Hf₂MoPd (space group No. 123); PBEsol+DMFT; largest screened d-shell local moment in the paramagnetic phase 0.130 μ_B; largest instantaneous d-shell magnetic moment 1.713 μ_B; quasiparticle mass enhancement factor m*/mb 1.066
Mn2IrGe (space group P4/mmm); HSE03; calculated band gap 0.00 eV
La₂PTe (space group No. 166), with the lattice vectors of La₂AsTe; PBEsol; electronic density of states near the Fermi level (within about 0.2 eV) 0.460 states/eV per atom; average vF 4.954 10⁵ m/s; polarization-averaged intraband plasma energy 3.390 eV; intraband plasma energy for polarisation parallel to the basal plane 3.658 eV; intraband plasma frequency ωp (E ∥ c) 2.779 eV; ⟨ρλ⟩ (orientational average) 23.14 10⁻¹⁶ Ω m²
K3NaMoWO8 (space group P3m1); r2SCAN; V/N 17.0 Å³ per atom
BaIn₂ (space group No. 227); PBEsol; polarization-averaged intraband plasma energy 4.983 eV; ⟨ρλ⟩ (orientational average) 13.74 10⁻¹⁶ Ω m²; ν_VRH 0.231; longitudinal sound speed in the polycrystalline material 3.253 km s⁻¹; shear sound speed (polycrystalline) 1.923 km s⁻¹; θD from elastic constants 204.7 K
SrBi₂Al₂O₇ (space group No. 155); PBEsol; ε∞ (isotropic average) 3.724; directionally averaged long-wavelength refractive index 1.930; extraordinary minus ordinary refractive index -0.156
TaPt3 (space group P4/mmm); r2SCAN; ρ(300 K) 11.8 μΩ·cm
PdInSn (space group No. 186); r2SCAN; V/N 22.4 Å³ per atom
B19 TiPd (space group Pmma); HSE06; E_f -0.60 eV per atom
Rb₂NaGaI₄ (space group No. 10), pressure: 4 GPa; mBEEF; V/N 36.0 Å³ per atom
MgYScPt2 (space group I-4m2), +1% biaxial strain in the (001) plane; optB88-vdW; electronic density of states near the Fermi level (within about 0.2 eV) 0.740 states/eV per atom
Zr3Mg (space group Pmmm), on the lattice of Zr3Zn; PBEsol; ρ(300 K) 47.7 μΩ·cm